hexagonal Co(10-11) on a MgB7(011) substrate / r2SCAN+rVV10 / minimum distance across the interface d_min 1.99 Å / interfacial dipole shift -0.14 eV
Pnma CaTiO3(100) on R3c BiAlO3(11-20) / r2SCAN+rVV10 / minimum distance across the interface d_min 1.86 Å
V3S(100) on a Te(10-10) substrate / r2SCAN+rVV10 / minimum distance across the interface d_min 2.61 Å / interfacial dipole shift -1.00 eV
Pmmn Ag3Sn(001) on Fm-3m MgO(100) / r2SCAN+rVV10 / minimum distance across the interface d_min 2.48 Å / interfacial dipole shift 1.30 eV
CoGa3(001) on an AcOCl(001) substrate / r2SCAN+rVV10 / minimum distance across the interface d_min 2.58 Å / interfacial dipole shift 0.46 eV
cubic C(110) on a CuAlS2(110) substrate / r2SCAN+rVV10 / minimum distance across the interface d_min 1.83 Å
Fd-3m C(100) on I4mm BaSrTi2O6(110) [perovskite (100)] / r2SCAN+rVV10 / minimum distance across the interface d_min 1.41 Å
Tb(10-10) on a Ba2ZnO3(001) substrate / r2SCAN+rVV10 / minimum distance across the interface d_min 2.15 Å / interfacial dipole shift 2.06 eV
RuAl(111) on a hexagonal ZnS(0001)A [4H polytype] substrate / r2SCAN+rVV10 / minimum distance across the interface d_min 2.15 Å / interfacial dipole shift -0.35 eV
LaTe(100) on a Rb3AuO(110) substrate / r2SCAN+rVV10 / minimum distance across the interface d_min 2.00 Å / interfacial dipole shift 1.92 eV
P4/mmm TiAl(101) on P21 Te2O5(10-1) / r2SCAN+rVV10 / minimum distance across the interface d_min 1.74 Å / interfacial dipole shift -1.84 eV
NdMg2(100) on a Cu2CdSiTe4(001) substrate / r2SCAN+rVV10 / minimum distance across the interface d_min 2.83 Å / interfacial dipole shift -1.60 eV